Cr3CoAs4 (P2/m) | r²SCAN+SOC | orbital moment of Co with magnetisation in the [−0.52 0 1] direction 0.041 Bohr magnetons
Rh2Pt9Cu (P4/mmm) | r²SCAN+SOC | rhodium orbital moment m_orb for S ∥ c -0.005 Bohr magnetons | orbital magnetic moment of rhodium with spins along [110] 0.017 Bohr magnetons